{"formula": "Al4CoRu2", "sg": "P4/mmm, tetragonal", "xc": "DFT-PBEsol", "bulk modulus [GPa]": 170}